DFT results

ScGaAlN3 (I4mm), +4.5% biaxial strain in the (110) plane, other dimensions held by PET-MAD-S 1.6+D3(BJ) (machine-learned potential) => strain energy 56.23 meV atom⁻¹, direction-averaged in-plane stress σ_ip (positive for tension) 17.98 GPa
indium nitride, applied [1-100]–[0001] shear of +1.5% by r2SCAN => strain energy 0.551 meV atom⁻¹, shear stress 0.760 GPa
Ag2CdSnS4 (Pm), +4.5% [100] uniaxial strain by PBEsol => strain energy 8.905 meV atom⁻¹, stress along the uniaxial loading direction (positive for tension) 2.752 GPa
SiGe (Pmma), (010) in-plane biaxial strain of +1.5% by Tersoff (force field) => strain energy 5.547 meV atom⁻¹, direction-averaged in-plane stress σ_ip (positive for tension) 2.717 GPa
AlBiO3 (C2/m), -1% biaxial strain in the (001) plane by PBEsol => strain energy 1.227 meV atom⁻¹, direction-averaged in-plane stress σ_ip (positive for tension) -1.600 GPa
LiY2AuO2Te2 (P-4m2), +1.6% [100] uniaxial strain by r2SCAN => strain energy 1.836 meV atom⁻¹, stress along the uniaxial loading direction (positive for tension) 1.844 GPa
K2Li2PtO4 (C2/m), +1% uniaxial strain along [001] by MACE-MPA-0 (machine-learned potential) => strain energy 0.292 meV atom⁻¹, stress along the uniaxial loading direction (positive for tension) 0.723 GPa
Al2TeSe4 (I4/m), +2% biaxial strain parallel to (001), zero out-of-plane strain by LDA => strain energy 2.772 meV atom⁻¹, direction-averaged in-plane stress σ_ip (positive for tension) 0.975 GPa
PtAu2 (C2/m), -2.4% [100] uniaxial strain by HSE06 (remark: doubtful) => strain energy 1.011 meV atom⁻¹
MgCd2O3 (P-3m1), -0.75% biaxial strain in the (0001) plane by PET-OMat-S (machine-learned potential) => strain energy 1.017 meV atom⁻¹, direction-averaged in-plane stress σ_ip (positive for tension) -1.774 GPa
Mg2Hg2S3Se (R3m), (11-20) in-plane biaxial strain of -3% by MACE-MPA-0 (machine-learned potential) => strain energy 10.73 meV atom⁻¹, direction-averaged in-plane stress σ_ip (positive for tension) -2.162 GPa
AgIn2PSe2 (I-4m2), +1% biaxial strain in the (001) plane, other dimensions held by optPBE-vdW => strain energy 1.672 meV atom⁻¹, direction-averaged in-plane stress σ_ip (positive for tension) 0.959 GPa
α-Ti (P63/mmc), +1% uniaxial strain along [11-20], other dimensions held by MEAM (force field) => strain energy 0.911 meV atom⁻¹, stress along the uniaxial loading direction (positive for tension) 1.635 GPa
Ag2HgGeS4 (I-42m), (001) in-plane biaxial strain of -1% by mBEEF => strain energy 1.080 meV atom⁻¹, direction-averaged in-plane stress σ_ip (positive for tension) -0.664 GPa
anti-ReO3 copper nitride, (110) in-plane biaxial strain of +0.8% by r2SCAN => strain energy 0.916 meV atom⁻¹, direction-averaged in-plane stress σ_ip (positive for tension) 1.341 GPa
Be2Cd2ZnHgS6 (Cm), applied [100]–[010] shear of +2.25% by MACE-MPA-0 (machine-learned potential) => strain energy 0.467 meV atom⁻¹, shear stress 0.315 GPa
Cd2SnPbGe2P2As2 (P1), (100) in-plane biaxial strain of -0.8% by MACE-MPA-0 (machine-learned potential) => strain energy 0.523 meV atom⁻¹, direction-averaged in-plane stress σ_ip (positive for tension) -0.426 GPa
Cd4Hg2S4TeSe (P1), (001) in-plane biaxial strain of +4.5% by r2SCAN => strain energy 28.04 meV atom⁻¹, direction-averaged in-plane stress σ_ip (positive for tension) 3.580 GPa
potassium hexafluoroarsenate (R-3), -3% [0001] uniaxial strain by r2SCAN => strain energy 1.882 meV atom⁻¹, stress along the uniaxial loading direction (positive for tension) -1.563 GPa
BaNbP2O8 (C2/m), +1.5% uniaxial strain along [100] by MACE-MPA-0 (machine-learned potential) => strain energy 0.590 meV atom⁻¹, stress along the uniaxial loading direction (positive for tension) 0.808 GPa
WMoS3Se (P3m1), +3.6% uniaxial deformation along [0001], cell otherwise fixed by LDA => strain energy 2.433 meV atom⁻¹, stress along the uniaxial loading direction (positive for tension) 1.339 GPa
2H-SiC (P63mc), +1% uniaxial strain along [11-20], other dimensions held by PBEsol => strain energy 1.526 meV atom⁻¹, stress along the uniaxial loading direction (positive for tension) 4.908 GPa
AlBAs2 (P-4m2), (001) in-plane biaxial strain of -0.75% by PBEsol => strain energy 1.111 meV atom⁻¹, direction-averaged in-plane stress σ_ip (positive for tension) -1.342 GPa
Cs2LiAuF6 (I4/mmm), +4.5% shear strain between [110] and [001] by r2SCAN+D3(BJ) => strain energy 2.051 meV atom⁻¹, shear stress 0.858 GPa
AlGa2NAs2 (Imm2), +0.75% [100] uniaxial strain by GAM => strain energy 0.444 meV atom⁻¹, stress along the uniaxial loading direction (positive for tension) 1.057 GPa
antiperovskite Sr3PbO (Pm-3m), (110) in-plane biaxial strain of -1% by HSE06 => strain energy 1.976 meV atom⁻¹, direction-averaged in-plane stress σ_ip (positive for tension) -1.240 GPa
NiAs-type SnCu, applied [0001]–[11-20] shear of +3% by PET-OMAD-S (machine-learned potential) => strain energy 2.390 meV atom⁻¹, shear stress 1.394 GPa
GaAl2N2P (Cm), (100) in-plane biaxial strain of +2.4% by r2SCAN => strain energy 14.34 meV atom⁻¹, direction-averaged in-plane stress σ_ip (positive for tension) 7.016 GPa
Be2Zn2TeSe3 (Pm), (100) in-plane biaxial strain of -1% by PBEsol => strain energy 1.912 meV atom⁻¹, direction-averaged in-plane stress σ_ip (positive for tension) -1.497 GPa
double perovskite LiLa2NbO6, (001) in-plane biaxial strain of -1% by MACE-MPA-0 (machine-learned potential) => strain energy 1.256 meV atom⁻¹, direction-averaged in-plane stress σ_ip (positive for tension) -1.536 GPa
KTlTeSe4 (Cm), (001) in-plane biaxial strain of +1.6% by PBEsol => strain energy 1.714 meV atom⁻¹, direction-averaged in-plane stress σ_ip (positive for tension) 0.576 GPa
GeSi5C2 (Pmm2), +3.6% uniaxial deformation along [100], cell otherwise fixed by mBEEF => strain energy 15.94 meV atom⁻¹, stress along the uniaxial loading direction (positive for tension) 9.243 GPa